First-principles data

monoclinic Al3BAs3P (Cm) by GFN1-xTB (tight binding) -> volume 19 Å³/atom
NaCl-type ruthenium monohydride, (110) face, thickness t = 11.2 Å by r2SCAN -> theoretical band gap 0.0 eV
hexagonal GaCu3Mg2 (P6_3/mmc) by HSE06 (remark: doubtful) -> density of states within about 0.4 eV of the Fermi level 0.205 states/eV per atom
uranyl fluoride, free-standing 2D crystal by HSE06 -> electron affinity 5.4 eV
NbNiAl2 (P4/mmm) by PBEsol -> volume 14 Å³/atom
Ag2CdSnTe2SSe (P1) by HSE06 -> theoretical band gap 0.8 eV
monoclinic Al3InAsSb3 (Pm), neutral antimony vacancy (V_Sb) (next to 2 Al and 2 In), 32-atom supercell, elemental reference states by PET-OMat-S (machine-learned potential) -> defect formation energy 1.9 eV
cubic Nb4GeSe8 (F-43m), (001) face, thickness t = 10.4 Å by HSE12 -> theoretical band gap 0.9 eV